First-principles data

## 4H-SiC(0001), with one H on each top Si atom, reaction Si-H* + MoO2Cl2 → Si-(MoO2Cl2·H)*, 0.98 nm² cell
rev-vdW-DF2//r²SCAN+rVV10 results
remark: r2SCAN+rVV10 missed its lab check on barriers; on the hexagonally stacked one of this polytype's two terraces
energy barrier with respect to the adsorbed state: 1.12 eV
apparent activation energy relative to the separated reactants: 0.85 eV

## amorphous SiO2 with 4.1 OH per nm², reaction O-[C3H9Si]* + Ru(acac)3 → O-Ru(acac)2* + [C3H9Si]acac (Ru(acac)3 = tris(acetylacetonato)ruthenium) at a full inhibitor layer of (dimethylamino)trimethylsilane (bound by SiMe3(NMe2) + H* → SiC3H9* + C2H7N; 2.8 per nm²), 1.45 nm² cell
rev-vdW-DF2//r²SCAN+rVV10 results
remark: not checked against measurements; crowded by its periodic images; from a constrained structure, not a true saddle; one patch of a glass that a learned potential made; the slab has a lower form
energy barrier with respect to the adsorbed state: 4.34 eV

## (110) surface of silicon with every outermost atom terminated by a single hydrogen atom, etch step (*Si)(*SiH)2SiH + H2(g) → (*SiH)2SiH2 + *SiH (H2 breaking the Si-Si back bond), 1.25 nm² cell
r²SCAN+rVV10 results
remark: this method missed its lab check on barriers
reaction barrier measured from the adsorbed initial state: 2.74 eV
ETS (relative to separated reactants): 2.72 eV
backward barrier: 2.30 eV

## stepped silicon (001)-(2×1) surface, nonrebonded SB edge structure, all other surface sites capped by H, reaction Cl* + H* → HCl(g) (recombinative desorption) at two neighbouring atoms of a step's edge (Ge-Cl and Ge-H), 4.73 nm² cell
RPBE//r²SCAN+rVV10 results
remark: r2SCAN+rVV10 missed its lab check on barriers; a spin crossing wasn't calculated; a state with two lone dangling bonds may have a lower, spin-polarized form; the saddle may be that of another motion
energy barrier: 1.96 eV
energy barrier of the reverse surface reaction, from adsorbed products: 0.11 eV

## fluorinated wurtzite ZnO (10-10) surface with an F coverage of 11.9 nm⁻², ligand transfer F* + SiCl4 → Cl* + SiFCl3, which hands Cl to a top Zn atom (originally bonded to 4 F and 1 O; already with 1 Cl in place of as many F), 1.34 nm² cell
rev-vdW-DF2//r²SCAN+rVV10 results
remark: r2SCAN+rVV10 missed its lab check on barriers; the surface is metastable, as it has a lower form
reaction barrier with respect to the adsorbed reactant: 0.58 eV
ETS relative to the separated reactants: 0.21 eV
transition-state energy relative to the adsorbed products: 1.46 eV
overall activation barrier including product desorption (maximum energy increase from any state to a subsequent one): 0.58 eV